| compound | space group | case | method | result |
|---|---|---|---|---|
| Ti3CoS6 | R-3 | neutral S vacancy, 30-atom simulation cell | r2SCAN | mean outward shift of the defect site's first shell of neighbours 0.226 Å; largest shift of a host atom 0.366 Å |
| Sc5Ru4Rh | P4/mmm | - | HSE06 | theoretical band gap 0.00 eV |